Simulation summary

crystal  system  method  remark  packing density with the lowest energy per molecule among 3.94, 4.51 and 5.26 [molecules/nm²]
clean copper (100) surface  ordered monolayer of the thiol C2H6S (R-SH → RS* + ½ H2, R = ethyl)  optB88-vdW on rev-vdW-DF2 geometries  this kind of calculation missed its lab check; without the metal adatoms that real thiolates bind  4.51